First-principles data

crystal; space group; case; method; result
BaLa2Te3; P-3m1; -; Eliashberg theory (on r²SCAN's linear response, with PBEsol's spin-orbit correction); "Sommerfeld coefficient γ in r2SCAN, with any correction for spin-orbit coupling 9.42 mJ/(mol K²); superconducting temperature by anisotropic Eliashberg theory in r2SCAN, with any correction for spin-orbit coupling 0.0 K; electron-phonon coupling λ 0.32; superconducting temperature by isotropic Eliashberg theory 0.0 K; product of λ and the phonons' mean square energy in r2SCAN, with any correction for spin-orbit coupling 36 meV²; logarithmic mean energy of the phonons that couple in r2SCAN, with any correction for spin-orbit coupling 9.4 meV"
Cu1 Si1 Ti1; Pnma; -; r²SCAN with the coupling to phonons; Sommerfeld coefficient γ in r2SCAN, with any correction for spin-orbit coupling 5.14 mJ/(mol K²)
Bi1 Ca1; P6_3/mmc; -; Eliashberg theory (on r²SCAN's linear response, with PBEsol's spin-orbit correction); "Sommerfeld coefficient γ in r2SCAN, with any correction for spin-orbit coupling 1.50 mJ/(mol K²); superconducting temperature by anisotropic Eliashberg theory in r2SCAN, with any correction for spin-orbit coupling 0.4 K; electron-phonon coupling λ 0.31; superconducting temperature by isotropic Eliashberg theory in r2SCAN, with any correction for spin-orbit coupling 0.0 K; product of λ and the phonons' mean square energy in r2SCAN, with any correction for spin-orbit coupling 46 meV²; logarithmic mean energy of the phonons that couple in r2SCAN, with any correction for spin-orbit coupling 9.2 meV"
Bi1 Se2 Y3; P-3m1; -; Eliashberg theory (on r²SCAN's linear response, with PBEsol's spin-orbit correction); "Sommerfeld coefficient γ in r2SCAN, with any correction for spin-orbit coupling 8.62 mJ/(mol K²); superconducting temperature by anisotropic Eliashberg theory in r2SCAN, with any correction for spin-orbit coupling 0.9 K; electron-phonon coupling λ 0.49; superconducting temperature by isotropic Eliashberg theory 0.7 K; London penetration depth without defects in r2SCAN, with any correction for spin-orbit coupling 73 nm; coherence length without defects in r2SCAN, with any correction for spin-orbit coupling 643 nm"
Cu2 Ga2 La1; I4/mmm; spin-orbit: if heavy; r²SCAN with the coupling to phonons; Sommerfeld coefficient γ in r2SCAN, with any correction for spin-orbit coupling 11.62 mJ/(mol K²)
Ti2BN; Cmcm; -; r²SCAN with the coupling to phonons; Sommerfeld coefficient γ in r2SCAN, with any correction for spin-orbit coupling 4.75 mJ/(mol K²)
Cd1 Cu2 La2; Cmmm; -; r²SCAN with the coupling to phonons; Sommerfeld coefficient γ in r2SCAN, with any correction for spin-orbit coupling 15.91 mJ/(mol K²)
Al2 O2 Y5; Imma; -; r²SCAN with the coupling to phonons; Sommerfeld coefficient γ in r2SCAN, with any correction for spin-orbit coupling 14.87 mJ/(mol K²)
Ca2 Zn1; I4/mmm; -; r²SCAN with the coupling to phonons; Sommerfeld coefficient γ in r2SCAN, with any correction for spin-orbit coupling 7.43 mJ/(mol K²)
BaPdGe2; Cmcm; -; r²SCAN with the coupling to phonons; Sommerfeld coefficient γ in r2SCAN, with any correction for spin-orbit coupling 9.86 mJ/(mol K²)
ScMgTl; P63/mmc; -; Eliashberg theory (on r²SCAN's linear response, with PBEsol's spin-orbit correction); "Sommerfeld coefficient γ in r2SCAN, with any correction for spin-orbit coupling 1.33 mJ/(mol K²); superconducting temperature by anisotropic Eliashberg theory in r2SCAN, with any correction for spin-orbit coupling 0.0 K; electron-phonon coupling λ 0.10; superconducting temperature by isotropic Eliashberg theory 0.0 K; product of λ and the phonons' mean square energy in r2SCAN, with any correction for spin-orbit coupling 39 meV²; logarithmic mean energy of the phonons that couple in r2SCAN, with any correction for spin-orbit coupling 15.4 meV"
Ta1 W3; Immm; -; Eliashberg theory (on r²SCAN's linear response, with PBEsol's spin-orbit correction); "Sommerfeld coefficient γ in r2SCAN, with any correction for spin-orbit coupling 4.01 mJ/(mol K²); superconducting temperature by anisotropic Eliashberg theory in r2SCAN, with any correction for spin-orbit coupling 0.0 K; electron-phonon coupling λ in r2SCAN, with any correction for spin-orbit coupling 0.18; superconducting temperature by isotropic Eliashberg theory in r2SCAN, with any correction for spin-orbit coupling 0.0 K; product of λ and the phonons' mean square energy 71 meV²; logarithmic mean energy of the phonons that couple in r2SCAN, with any correction for spin-orbit coupling 18.2 meV"